Q: What does optB88-vdW give for Ni4GeSi3 (space group #6) ([001]–[100] shear strain: +1.12%)?
A: The N(E) within ~0.2 eV of EF is 0.307 states/eV per atom, the E_strain is 0.592 meV atom⁻¹ and the τ is 1.326 GPa.

Q: What does DFT-r2SCAN give for Mo3AlC2 MAX phase (-2.4% (0001) biaxial strain) (remark: doubtful)?
A: The E_strain is 16.55 meV atom⁻¹.

Q: What does DFT-PBEsol give for Ga2In2PSb3 (space group #160)?
A: The N(E) within ~0.2 eV of EF is 0.091 states/eV per atom.

Q: What does DFT-r2SCAN give for anti-Ruddlesden-Popper Ca4Sb2O (space group #139)?
A: The lowest Γ-point phonon frequency excluding acoustic modes (imaginary reported as negative) is 79.51 cm^-1.

Q: What does DFT-PBEsol give for NiAg2In (space group #156)?
A: The E_form is 0.1 eV atom⁻¹.

Task: estimate the PW91 result for MgHgTe10 (space group #12).
Answer: N(E) within ~0.4 eV of EF 0.323 states/eV per atom

Task: estimate the CHGNet 0.3.0 (machine-learned potential) result for a sheet of SnSSe (+1.5% uniaxial strain in its plane, at right angles to a shortest lattice vector).
Answer: E_strain 0.506 meV atom⁻¹ and uniaxial membrane stress (negative in compression) 0.266 N/m

Q: What does DFT-PBEsol give for a sheet of VReS2Se2 (remark: doubtful)?
A: The E_vac − E_VBM is 5.8 eV.